Computed values

Task: estimate the HISS result for the (110) surface of SrCa2Au3 (P4/mmm) (5.1 Å film) (remark: doubtful).
Answer: mean density of states in a window of roughly ±0.2 eV centred on EF 0.599 states/eV per atom

Task: estimate the DFT-PBEsol result for an O6V2W(001) slab (P4_2/mnm, No. 136) (8.6 Å thick film).
Answer: calculated bandgap energy 0.00 eV

Q: What does DFT-r2SCAN give for MoNb2Ni (P4/mmm, No. 123)?
A: The lattice parameter a is 3.221 Å and the lattice parameter c is 5.992 Å.

Q: What does rVV10 give for O4Sn3Zn (Amm2, No. 38)?
A: The hole conductivity effective mass (directional harmonic mean) is 0.929 m_e, the VRH shear modulus G is 17.40 GPa, the Young's modulus (Voigt–Reuss–Hill average) is 44.25 GPa and the Poisson's ratio (Hill) is 0.272.

Task: estimate the DFT-HSE06 result for a Cu2Si(10-10) slab (P-62m, No. 189) (21.9 Å thick film) (remark: doubtful: it includes the strain energy of another functional's geometry).
Answer: surface energy per unit area 1.13 J/m^2

Q: What does vdW-DF-cx give for KO4Se (P-1, No. 2)?
A: The cell volume per atom is 16.4 A^3/atom.

Task: estimate the DFT-PBEsol result for O4STe (Ima2, No. 46).
Answer: cell volume per atom 14.8 A^3/atom

Q: What does DFT-HSE06 give for the Bi_{Hf} defect (site 2 of 3) in Hf3S8Ti (P2, No. 3) (1 out of 6) (remark: doubtful: it includes the strain energy of another functional's geometry)?
A: The ΔE_sub is 5.31 eV.

Task: estimate the DFT-HSE06 result for the O_{F} defect (5-fold site) in CuF5Fr2 (P4/mmm, No. 123) (20% O doping) (remark: doubtful: the k-mesh, or the interpolation on it, may be too coarse).
Answer: cell spin magnetic moment 1.8 Bohr magnetons and maximum site-projected spin moment 0.761 Bohr magnetons

Task: estimate the DFT-PBEsol result for an Ag4CuLa5(110) slab (P4/mmm, No. 123) (5.2 Å thick film).
Answer: mean density of states in a window of roughly ±0.2 eV centred on EF 1.575 states/eV per atom

Q: What does PBEsol+SOC give for an inverse Heusler CoFe2Si(110) slab (F-43m, No. 216) (3.9 Å thick film)?
A: The calculated bandgap energy is 0.00 eV.

Q: What does evGW@r2SCAN give for NO2TiY (I2_12_12_1, No. 24)?
A: The calculated maximum gap around the Fermi energy is 2.604 eV and the calculated gap between the highest occupied and lowest unoccupied levels is 2.604 eV.

Q: What does DFT-PBEsol give for a (100) slab of RuB2 (ruthenium diboride) (around 10 angstroms thick, outermost ruthenium swapped out for iron)?
A: The mean NN distance is 1.872 Å, the out-of-plane distance between the outermost atoms is 8.322 Å and the substituent–host NN distance in the slab is 1.955 Å.

Q: What does DFT-PBEsol give for a Cu2La2Mg(101) slab (P4/mbm, No. 127) (3.5 Å thick film)?
A: The mean density of states in a window of roughly ±0.2 eV centred on EF is 1.415 states/eV per atom.

Task: estimate the DFT-HSE06 result for the Ga_{Al} defect (6-fold site) in mullite-type Al4Bi2O9 (1 out of 8).
Answer: calculated maximum gap around the Fermi energy 4.269 eV and calculated gap between the highest occupied and lowest unoccupied levels 4.269 eV

Q: What does rVV10 give for the B_{Sn} defect in tetragonal tin monoxide (1 out of 16)?
A: The ΔE_sub is -0.09 eV.

Task: estimate the DFT-r2SCAN result for the Cs_{K} defect (site 2 of 3) in Cu2K3NaP2 (Pm, No. 6) (1 out of 12).
Answer: lattice parameter a 6.175 Å, unit cell dimension b 5.552 Å, lattice parameter c 6.101 Å, average nearest-neighbor distance at the 15-coordinate dopant site 3.574 Å and relative variation of the volume per atom 3.040 %

Q: What does PBEsol+DMFT give for the Sn_{Al} defect in AlCoNiPt (Cm, No. 8) (1 out of 9)?
A: The maximum long-time d-shell magnetic moment in the paramagnetic phase is 0.782 Bohr magnetons and the largest instantaneous d-shell magnetic moment is 1.579 Bohr magnetons.

Task: estimate the DFT-HSE06 result for Co5IrV6 (Immm, No. 71) (remark: doubtful: it includes the strain energy of another functional's geometry).
Answer: E_form -0.35 eV per atom

Task: estimate the DFT-PBEsol result for a TaW2(001) slab (C2/m, No. 12) (12.1 Å thick film).
Answer: mean density of states in a window of roughly ±0.2 eV centred on EF 0.669 states/eV per atom

Q: What does DFT (LDA) give for Hf2S3Se3Zr (Cm, No. 8) (remark: doubtful: it includes the strain energy of another functional's geometry)?
A: The E_form is -1.52 eV per atom.

Task: estimate the DFT-r2SCAN result for the Fe_{Bi} defect in anti-ThCr2Si2-type BiLa2O2 (11.1% Fe doping) (remark: doubtful: the cells may differ in a second way, such as a distortion that only some of them made, so their differences needn't come from the stated change).
Answer: mean density of states in a window of roughly ±0.4 eV centred on EF 0.150 states/eV per atom, spin polarization ratio near the Fermi energy -16.91 %, cell spin magnetic moment 2.094 Bohr magnetons and maximum site-projected spin moment 2.486 Bohr magnetons

Task: estimate the DD-RSH-CAM result for the Zn_{Hg} defect (site 1 of 2) in Cd3Hg2MgTe6 (P1, No. 1) (1 out of 4).
Answer: calculated maximum gap around the Fermi energy 1.359 eV and calculated gap between the highest occupied and lowest unoccupied levels 1.359 eV

Q: What does DFT-PBEsol give for Ag2HgI2Se (Cmc2_1, No. 36)?
A: The cell volume per atom is 31.5 A^3/atom.